First-principles data

In the lab, AlSb (F-43m) shows a zone-centre LO phonon of 340 cm⁻¹ (300 K). Within r²SCAN+D4, AlSb is found to have a highest zone-centre mode frequency (LO/TO splitting included) of 337 cm^-1 and a νLO(Γ) of 337 cm^-1.
Experiment gives RbCl (Fm-3m) a zone-centre LO phonon of 173 cm⁻¹ (NaCl structure, 80 K, inelastic neutron scattering). B1 RbCl was studied in RPBE, where its highest zone-centre mode frequency (LO/TO splitting included) equals 149 cm^-1 and its νLO(Γ) equals 149 cm^-1.
Within AM05, Ti3GeC2 (#194) (remark: the same as without the splitting, since it is a metal in AM05) is found to have a highest zone-centre mode frequency (LO/TO splitting included) of 681 cm^-1.
3R-CuFeO2 was studied in vdW-DF-cx (remark: the same as without the splitting, since it is a metal in vdW-DF-cx), where its highest zone-centre mode frequency (LO/TO splitting included) equals 680 cm^-1.
Within HSEsol, KPb2Cl5 (#14) (remark: it relaxed far from the starting structure) is found to have a highest zone-centre mode frequency (LO/TO splitting included) of 232 cm^-1.
Within LDA, Cu2CoSnS4 (#121) (remark: the same as without the splitting, since it is a metal in LDA) is found to have a highest zone-centre mode frequency (LO/TO splitting included) of 361 cm^-1.
3R-CuCrO2 was studied in PBEsol, harmonic, on the crystal relaxed again in that, where its highest zone-centre mode frequency (LO/TO splitting included) equals 727 cm^-1.
monoclinic MgWO4 was studied in r²SCAN, where its highest zone-centre mode frequency (LO/TO splitting included) equals 924 cm^-1.